HSE06 hybrid DFT run on PbC₁₂N₄H₁₀Br₂ (space group P-1, #2) finished: calculated lowest direct bandgap = 2.55 eV, calculated energy gap including spin-orbit interaction = 2.45 eV, calculated direct band gap with SOC = 2.49 eV
r2SCAN meta-GGA run on Pd₆NiFe₂ (space group Fmmm, #69) finished: K0 = 182 GPa
r2SCAN meta-GGA run on TiGaCuSe₃ (space group Cmcm, #63) finished: occupied Ti 3d band centre relative to EF = -2.94 eV, selenium 4p occupation number per atom = 4.6, occupied Se 4p band centre relative to EF = -3.59 eV
r2SCAN meta-GGA run on IrPd2Zn4 (space group I4/mmm) finished: magnitude of the Zn quadrupole coupling constant = 24.6 MHz, highest Zn NQR frequency = 6.68 MHz
r2SCAN meta-GGA run on InZnBa₂ (space group P4/mmm, #123) finished: position of the reflectivity dip = 740 nm, reflectivity at the dip = 58 %
r2SCAN meta-GGA run on Y2Cu2GeSi (space group P-6m2) finished: K0 = 99 GPa
r2SCAN meta-GGA run on AlGa₃Au₄Y₂ (space group P-4m2, #115) finished: N(EF) with SOC = 0.43 per eV per atom
r2SCAN+U shifted to the HSE06 gap run on Ag₃MnP₂O₈ (space group P-1, #2) finished: static index of refraction (electronic only) = 1.98, clamped-ion dielectric permittivity ε(∞) = 3.92, index of refraction at 589 nm = 2.06, Δn (long-wavelength limit) = 0.131, optical birefringence at 589 nm = 0.188, photon energy at which the direct absorption coefficient reaches 1 μm⁻¹ = 2.74 eV